Computed values

When the gas-phase dissociative ionization e⁻ + Ni(CO)2(thf) → Ni(CO)2 + THF⁺ + 2 e⁻ (thf: tetrahydrofuran) is calculated with PBE0-D3(BJ)//ωB97X-D3(BJ) (remark: not checked against measurements), the thermochemical threshold energy at 0 K is 9.79 eV.
When the reaction Mo(CO)6 → Mo(CO)5* + CO* at a full inhibitor layer of benzenethiol (bound by PhSH → C6H5* + S* + ½ H2; 2.0 per nm²) on bare Mo(110) (1.54 nm² cell) is calculated with optB88-vdW//r2SCAN+rVV10 (remark: not checked against measurements), the transition-state energy (relative to the separated reactants) is 0.09 eV, the activation barrier (from the adsorbed state) is 0.67 eV, the shift of the transition-state energy by the inhibitor (inhibited less uninhibited surface, each at its best site) is 4.40 eV and the reaction energy (from the separated reactants to the adsorbed products) is -1.21 eV.
We ran PBEsol on polar orthorhombic (Pca21) HfO2 with Y on 6.25% of the cation sites and compensating vacancies on 1.56% of the O sites ((001) film at -3% biaxial strain, one quasi-random Hf30Y2O63 cell, single domain, axis 1 the long one and 3 along the polarization as counted from fluorite) (remark: not checked against measurements; functionals disagree widely) and found that its piezoelectric constant e33 is -0.48 C/m².
We ran PBEsol on HSE06 geometries on B_C in 4H-silicon carbide (4H polytype, charge 0, spin 1/2, on the quasi-cubic site of C, about C1 symmetry, nucleus: Si with 3 C at 1.87 to 1.90 Å and 1 B at 1.99 Å, 1.99 Å from the atom with the most spin) and found that its net spin on the atom (in its Voronoi cell) is 0.068 electrons.
We ran LDA on r2SCAN+rVV10 geometries on an isolated ZnO(112̄0) slab of 3 cation planes built from the P6_3mc wurtzite phase (zero adsorbate coverage) (remark: not checked against measurements) and found that its surface energy (mean of both faces) is 1.3 J/m², its energy relative to the bulk wurtzite (P63mc) phase is 766.8 meV per cation and its magnitude of the difference between its faces' vacuum levels is 0.00 eV.
When the reaction NCCN* → 2 CN* on Ru(10-15) is calculated with r2SCAN+rVV10//rev-vdW-DF2 (remark: the same calculation in rev-vdW-DF2 missed its lab check), the activation barrier from the adsorbed reactant is 0.27 eV.
We ran ωB97M-V//ωB97X-D3(BJ) on the reaction As(NCO)₃(g) → As(NCO)₂(g) + NCO(g) (remark: not checked against measurements) and found that its bond dissociation energy at 0 K is 3.24 eV.
We ran vdW-DF2 on pyridine adsorbed on bare TiN(111), ending in Ti (non-dissociative adsorption, θ = 1.08 nm⁻²) (remark: the same calculation in r2SCAN+rVV10 missed its lab check) and found that its adsorption energy (negative if bound) is -2.86 eV.
When the reaction RhH(CO)₄(g) + Si₂H₆(g) → Rh(SiH₃)(CO)₄(g) + SiH₄(g) is calculated with ωB97M-V//ωB97X-D3(BJ), the Eckart tunneling factor at the highest transition state (100 °C) is 1.7, the Eckart tunneling factor at the highest transition state (200 °C) is 1.4, the Eckart tunneling factor at the highest transition state (300 °C) is 1.2 and the Eckart tunneling factor at the highest transition state (400 °C) is 1.2.
When a free-standing Hf₀.₅Zr₀.₅O₂ slab (parent phase: polar orthorhombic Pca21, orientation: (100), cation layers: 4) (polarization along the c axis, alternating Hf/Zr layers, bare surfaces) is calculated with r2SCAN+rVV10 (remark: not checked against measurements; it may have no barrier to the lower form; only metastable; the k-mesh can miss a band edge), the ionisation energy (polarization's positive face) is 7.54 eV, the ionisation energy (polarization's negative face) is 7.59 eV, the electron affinity (polarization's positive face) is 3.48 eV, the electron affinity (polarization's negative face) is 3.53 eV and the theoretical band gap (counting any surface states) is 4.0 eV.
We ran RPBE on r2SCAN+rVV10 geometries on one Hf atom on free-standing monolayer 1H-MoS2 with two S vacancies, one in each face and as close as they can be (remark: the same calculation in r2SCAN+rVV10 missed its lab check) and found that its binding energy (at its deepest site, against the free atom, positive if bound) is 5.28 eV, its energy relative to the free atom (at the transition state for passing through) is -1.11 eV, its energy relative to an adatom on the pristine sheet (at its deepest site) is -3.35 eV and its energy relative to an adatom on the pristine sheet (at the transition state for passing through) is 0.82 eV.
We ran rev-vdW-DF2 on Ge substituting for one Al atom at a depth of 2.1 Å in Al/Co-terminated CoAl(110) and found that its height of Ge above the clean surface's top atoms is -2.12 Å, its displacement of Ge from the lattice site is 0.00 Å, its distance from Ge to the nearest Co is 2.34 Å, its Bader charge of Ge is 0.01 e and its largest displacement of a host atom is 0.08 Å.
We ran r2SCAN with HSE06 band edges on Cᵢ in monoclinic zirconia (P2₁/c) (remark: a lower state may be missing; a charge may not be stable; such peaks were too low in GaN) and found that its emission peak if radiative (hole capture at charge +1) is 1.99 eV.
When Be-Si co-doped wurtzite AlN with 8.33% Be and 8.33% Si on the cation sites (zero external stress, random alloy modelled by one Al₄₀Be₄Si₄N₄₈ SQS) is calculated with LDA (remark: the same calculation in r2SCAN+rVV10 missed its lab check), the optical permittivity perpendicular to c is 4.50 and the optical permittivity along c is 4.75.
We ran r2SCAN+rVV10//rev-vdW-DF2 on Co(CO)₄* dissociation into Co(CO)₃* and CO* on the Co/Si-terminated CoSi(100) surface (remark: the same calculation in rev-vdW-DF2 missed its lab check; it probably has a faster way to split; no saddle was found on the path; the slab's lower magnetic state isn't used; a reactant or product has no intact minimum) and found that its energy of the proposed path's top relative to the gas-phase reactant is -3.01 eV.
We ran PBE0-D3(BJ)//ωB97X-D3(BJ) on the gas-phase dissociative ionization e⁻ + InCl2(dmae) → InCl(dmae)⁺ + Cl + 2 e⁻ (dmae: 2-dimethylaminoethoxo) (remark: not checked against measurements) and found that its thermochemical threshold energy at 0 K is 10.49 eV.
We ran PBEsol on perovskite SrTiO3 with 1 Zr for Ti in 4 formula units ((001) film clamped to the lattice of SrVO3, space group P4) (remark: not checked against measurements; for one orientation of the dopants) and found that its strain energy relative to the stress-free cell is 90.6 meV per formula unit, its mean in-plane stress (positive if tensile) is -8.8 GPa and its imposed biaxial strain (positive if tensile) is -3.46 %.
When CH₃C(C)N on Al-terminated Al₃Ta(110) is calculated with rev-vdW-DF2, the C-N bond length within the adsorbate is 1.39 Å.
We ran HISS on Siᵢ in β-silicon nitride (net spin moment: 1 μB for charge +3, 0 μB for charge +2, metastable defect configuration for charge +2) (remark: this method missed its lab check) and found that its transition level above valence band (+3/+2) is 0.79 eV and its transition level below conduction band (+3/+2) is 5.84 eV.
We ran scalar-relativistic r2SCAN on the carbon–cadmium neutral-atom pair in isolation (different orbitals for different spins, lowest state found) and found that its expectation value of S² (0.45 Å apart) is 2.01, its expectation value of S² (0.5 Å apart) is 2.01, its expectation value of S² (0.6 Å apart) is 2.02, its expectation value of S² (0.7 Å apart) is 2.01, its expectation value of S² (0.8 Å apart) is 2.01 and its expectation value of S² (0.9 Å apart) is 2.01.
We ran RPBE//rev-vdW-DF2 on Al(EtCp)Cl2 adsorbed on Al-terminated RuAl(100) (remark: the same calculation in rev-vdW-DF2 missed its lab check on binding energies) and found that its harmonic free energy of adsorption at 10 Pa (200 °C) is 0.50 eV, its harmonic free energy of adsorption at 10 Pa (300 °C) is 0.81 eV and its harmonic free energy of adsorption at 10 Pa (400 °C) is 1.11 eV.
When Ir(111) slab, initially bare, with Br surface coverage of 5.2 atoms per square nanometre (lateral cell area of 0.76 nm²) is calculated with r2SCAN+rVV10, the mean Bader charge (added Br bonded to 3 Ir, in an fcc hollow) is -0.26 e and the mean Br-Ir bond length (added Br bonded to 3 Ir, in an fcc hollow) is 2.635 Å.
We ran r2SCAN on an In atom (neighbours O at 2.11, 2.19, 2.19, 2.26, 2.29 and 2.35 Å; nearest metal Ga at 3.12 Å; 4.2 Å from the defect) at an O vacancy holding one H (charge 0; as H on metal; the missing O was bonded to 1 In and 2 Ga; nearest metals In at 1.7 Å, Ga at 1.8 Å, In at 2.7 Å, Ga at 2.8 Å and Ga at 3.3 Å) in amorphous In-Ga-Zn-O (In:Ga:Zn = 1:2:1) (remark: not checked against measurements; a learned potential made the glass; it may ionize in a larger cell; this method's Ga and In couplings were 30 to 70% too small in two measured radicals; the isotropic part lacks core polarization; this form is never the stable one in HSE06) and found that its isotropic ¹¹⁵In hyperfine coupling is 165 MHz, its principal ¹¹⁵In hyperfine value (smallest in size) is 162 MHz, its principal ¹¹⁵In hyperfine value (middle in size) is 162 MHz and its principal ¹¹⁵In hyperfine value (largest in size) is 170 MHz.
When the pre-reaction complex in the gas-phase reaction of MoOCl₄ with cyclo[OSiH₂OSiH₂OSiH₂] to give MoO(OSiH₂OSiH₂OSiH₂Cl)Cl₃ (singlet; second reactant: a molecular model of a siloxane ring of three Si; surface modeled: silica) is calculated with ωB97X-D3(BJ), the entropy at 298 K and 1 bar relative to the separated reactants is -172.0 J/(mol K) and the total Hirshfeld charge on the first reactant's atoms is 0.07 e.